Na3Ag2Cl5 [Immm] was studied in DFT (PBEsol), where its K0 equals 36 GPa.

Within SevenNet-l3i5 (machine-learned potential), ordered Al0.75In0.25N [No. 65] is found to have a K0 of 240 GPa.